Task: estimate the r²SCAN result for Y2Sc3Pt4 in P21/c.
Answer: mean Bader atomic volume of yttrium 15.5 Å3, mean Bader atomic volume of scandium 10.9 Å3 and mean Bader atomic volume of platinum 30.5 Å3

Q: What does r²SCAN give for orthorhombic Zr<sub>2</sub>Pd<sub>2</sub>Au in Cmcm?
A: The mean Bader atomic volume of zirconium is 13.7 Å3, the mean Bader atomic volume of palladium is 19.6 Å3 and the mean Bader atomic volume of gold is 24.9 Å3.

Q: What does r²SCAN give for orthorhombic CaAgZn<sub>5</sub> in Pnma?
A: The mean Bader atomic volume of calcium is 13.6 Å3, the mean Bader atomic volume of silver is 21.7 Å3 and the mean Bader atomic volume of zinc is 16.3 Å3.

Q: What does r²SCAN give for SrAu6Al3 in P1?
A: The mean Bader atomic volume of strontium is 18.3 Å3, the mean Bader atomic volume of gold is 26.8 Å3 and the mean Bader atomic volume of aluminum is 7.8 Å3.

Task: estimate the r²SCAN result for SrYb2O4 in Pnma.
Answer: mean Bader atomic volume of strontium 16.0 Å3, mean Bader atomic volume of ytterbium 12.2 Å3 and mean Bader atomic volume of oxygen 14.4 Å3

Q: What does r²SCAN give for hexagonal Ti<sub>6</sub>CrBi<sub>2</sub> in P-62m?
A: The mean Bader atomic volume of titanium is 13.8 Å3, the mean Bader atomic volume of chromium is 22.9 Å3 and the mean Bader atomic volume of bismuth is 31.9 Å3.

Task: estimate the r2SCAN+rVV10 result for orthorhombic CsGaCl<sub>4</sub> in Pnma.
Answer: mean Bader atomic volume of cesium 38.6 Å3, mean Bader atomic volume of gallium 10.8 Å3 and mean Bader atomic volume of chlorine 34.5 Å3

Q: What does r²SCAN give for orthorhombic YAuSnS<sub>3</sub> in Pnma?
A: The mean Bader atomic volume of yttrium is 14.6 Å3, the mean Bader atomic volume of gold is 26.0 Å3, the mean Bader atomic volume of tin is 21.9 Å3 and the mean Bader atomic volume of sulfur is 27.4 Å3.

Task: estimate the r²SCAN result for trigonal K<sub>3</sub>Y(AsO<sub>4</sub>)<sub>2</sub> in P-3m1.
Answer: mean Bader atomic volume of potassium 19.2 Å3, mean Bader atomic volume of yttrium 12.2 Å3, mean Bader atomic volume of arsenic 7.8 Å3 and mean Bader atomic volume of oxygen 17.2 Å3

Q: What does r²SCAN give for monoclinic Hf<sub>2</sub>IrCu in P2<sub>1</sub>/m?
A: The mean Bader atomic volume of hafnium is 13.9 Å3, the mean Bader atomic volume of iridium is 25.5 Å3 and the mean Bader atomic volume of copper is 16.7 Å3.

Q: What does r²SCAN give for TaNbWRu in F-43m?
A: The mean Bader atomic volume of tantalum is 14.2 Å3, the mean Bader atomic volume of niobium is 13.3 Å3, the mean Bader atomic volume of tungsten is 19.0 Å3 and the mean Bader atomic volume of ruthenium is 18.5 Å3.

Q: What does r2SCAN+rVV10 give for rhombohedral CdCl<sub>2</sub> in R-3m?
A: The mean Bader atomic volume of cadmium is 15.7 Å3 and the mean Bader atomic volume of chlorine is 28.9 Å3.